formula & symmetry & system & method & remark & result \\
\hline
Pd & Fm-3m & -2% biaxial strain in the (110) plane & MEAM (force field) & - & energy relative to the unstrained cell 9.412 meV/atom; mean in-plane stress, positive in tension -5.073 GPa \\
Li2Sn2O5 & Ccc2 & ε = +1.5% along [010], all other strain components zero & PBEsol & - & energy relative to the unstrained cell 0.833 meV/atom; uniaxial stress, positive in tension 1.598 GPa \\
GaSb & - & +2% biaxial strain parallel to (001), zero out-of-plane strain & PET-MAD-S 1.6+D3(BJ) (machine-learned potential) & - & energy relative to the unstrained cell 7.838 meV/atom; mean in-plane stress, positive in tension 2.095 GPa \\
CaMg2Sb2 & P-3m1 & +2.4% biaxial strain parallel to (10-10), zero out-of-plane strain & PET-MAD-S 1.6 (machine-learned potential) & - & energy relative to the unstrained cell 8.990 meV/atom; mean in-plane stress, positive in tension 2.031 GPa \\
NiCuAl2 & P2/m & -0.5% biaxial strain in the (001) plane & PET-OMat-S (machine-learned potential) & - & energy relative to the unstrained cell 0.519 meV/atom; mean in-plane stress, positive in tension -1.304 GPa \\
Ga4Al2P3As3 & P3m1 & -0.5% uniaxial strain along [11-20] & GFN1-xTB (tight binding) & - & energy relative to the unstrained cell 0.143 meV/atom; uniaxial stress, positive in tension -0.427 GPa \\
Al2PAs & R3m & +1.5% uniaxial strain along [0001] & r2SCAN & - & energy relative to the unstrained cell 2.220 meV/atom; uniaxial stress, positive in tension 2.223 GPa \\
LaP5 & P2_1/m & -0.75% (001) biaxial strain & MACE-MPA-0+D3(BJ) (machine-learned potential) & doubtful: it relaxed to a cell whose proportions differ from the given one's by over 8% & energy relative to the unstrained cell 0.958 meV/atom; mean in-plane stress, positive in tension -1.088 GPa \\